Simulation summary

Crystal  Symmetry  System  Method  Remark  Result
ClHN2Sr4  R-3m  -  PBEsol  -  electron effective mass m* 0.82 mₑ
Au2CdGeS4  Pmn21  -1.6% biaxial strain in the (100) plane  PBEsol  doubtful  direction-averaged hole mass m_h (harmonic mean) 0.704 mₑ
ordered Ge0.5Si0.5O2  Cmmm  -  LDA  -  mean atomic volume 8 Å³ per atom
AcCsS2  P63/mmc  -  HSEsol  -  electron effective mass m* 0.54 mₑ